bismuth ferrite [Cm]; r²SCAN+U; ρ: 7.01 g/cm³; formation energy with respect to competing phases: 140 meV per atom; vs lab value: BiFeO3 (R3c): density = 8.31 g/cm³ (polycrystal, pycnometer)
BiCaClO<sub>2</sub> [P2<sub>1</sub>/m]; HSE06; calculated energy band gap: 4.57 eV
Se2S [C2]; r²SCAN+rVV10; ρ: 4.04 g/cm³; formation energy with respect to competing phases: 35 meV per atom; cohesive energy of the solid: 2.79 eV atom⁻¹
CdCsNbS<sub>4</sub> [I-4]; r²SCAN; ΔH<sub>f</sub>: -1.13 eV atom⁻¹